compound, space group, system, theory, remark, result
amorphous In-Zn-O with In:Zn = 5:1, -, "In atom (neighbours O at 2.11, 2.12, 2.13, 2.24, 2.26 and 2.34 Å; nearest metal Zn at 2.94 Å; 2.69 Å from the defect) at interstitial H (charge +1; as a hydroxyl; nearest metals Zn at 2.5 Å, Zn at 2.5 Å, In at 2.7 Å, In at 2.7 Å and In at 2.8 Å)", HSE06 ΔSCF on r2SCAN geometries, "not checked against measurements; a learned potential made the glass; without the cell's charged background, about 0.2 eV higher per unit of positive charge", In 3d core-level binding energy shift relative to the In average in the defect-free film -0.22 eV
amorphous In-Zn oxide (In:Zn = 2:1), -, "O atom (neighbours Zn at 1.93 Å (which has 4 O), Zn at 2.02 Å (4 O), Zn at 2.06 Å (4 O), In at 2.14 Å (5 O)), defect-free, quenched sample 8", LAK ΔSCF on r2SCAN geometries, not checked against measurements; a learned potential made the glass, O 1s core-level binding energy shift relative to the O average in the defect-free film 0.44 eV
hydrogenated amorphous silicon carbide (SiC:H) with 42% H (modelled as Si40C44H60), -, "reaction Si-C + HBr → Si-Br + H-C of one molecule with one Si-C bond, at one 1.88 Å bond picked as typical, with the attacked Si bonded to 3 C and 1 Si, and the leaving C to 2 H and 2 Si at angles of 101°, 113° and 116° to the bond", r2SCAN on r2SCAN+rVV10 geometries, the same calculation in r2SCAN+rVV10 missed its lab check on reaction energies; the glass is a bond-switching model, product-state energy with the free molecule plus empty glass as the zero of energy (negative = more stable) 0.62 eV
amorphous InGaZnO4, -, "O atom (bonded to 3 In and 1 Zn; 4.00 Å from the defect) at an O vacancy with one H 4.0 Å away (charge -1; as H on metal; the missing O was bonded to 1 In, 1 Ga and 1 Zn; the metals nearest to the vacant site are Ga at 1.4 Å, In at 1.7 Å, Zn at 2.2 Å, Zn at 3.3 Å and In at 3.5 Å)", LAK on r2SCAN geometries, "such values missed their lab check; a learned potential made the glass; metals trap two of the electrons, and in HSE06 such forms are almost never as stable as charge +1", ¹⁷O QCC (C_Q) 2.07 MHz
diamond cubic elemental silicon, "Fd-3m, #227", "Au_Si-Li_i pair, total magnetization (μB): 1 for q = -1, 0 for q = -2", HISS, such values missed their lab check, "lattice relaxation energy in charge state -1, starting from the relaxed structure of charge state -2 0.12 eV; dimensionless Huang–Rhys coupling constant S for the defect relaxing in charge state -1 from its charge -2 geometry 6.4; effective harmonic phonon energy of the q = -1 potential energy curve in the -1/-2 configuration coordinate diagram 19 meV; lattice relaxation energy in charge state -2, starting from the relaxed structure of charge state -1 0.12 eV; dimensionless Huang–Rhys coupling constant S for the defect relaxing in charge state -2 from its charge -1 geometry 6.4; effective harmonic phonon energy of the q = -2 potential energy curve in the -1/-2 configuration coordinate diagram 18 meV"
"OH-covered bixbyite In2O3(111), bridging OH site density 3.4 per nm²", -, "reaction O-H* + GaCl3 → O-GaCl2* + HCl (first ligand exchange), lateral cell area of 1.78 nm²", r2SCAN+rVV10, -, zero-point vibrational energy (ZPVE) correction to the adsorption energy of the reactant before it reacts 0.05 eV
"bare, unpassivated (001) surface of the C54 polymorph of TiSi2", -, "surface Ti atom (bonded to 8 Si, and to N of the adsorbate; 0.1 Å above the adsorbate-free surface's top heavy atom; one of 2 alike) beside intact adsorbed Ti(NMe2)4, surface coverage 0.64 nm⁻²", PBEsol ΔSCF on r2SCAN+rVV10 geometries, "its lab check passed, but had no case like this; the thin slab distorts; the surface is metastable, as it has a lower form; partly dissociated, with a bond stretched by over 18%; its calibration, in a metal, may not carry over", "E_B(Ti 2p3/2) (E_F = 0, calibrated to one experimental line) 454.12 eV"
tetragonal hafnium(IV) silicate (HfSiO4), "I41/amd, #141", "N_O-P_Si pair, q = -1, S = 1/2, approximately C1 symmetry", r2SCAN on HSE06 geometries, this charge is never the stable one, summed spin population Σρ(Hf) 0.72 electrons; summed spin population Σρ(N) 0.00 electrons; summed spin population Σρ(O) 0.24 electrons; summed spin population Σρ(P) 0.01 electrons; summed spin population Σρ(Si) 0.03 electrons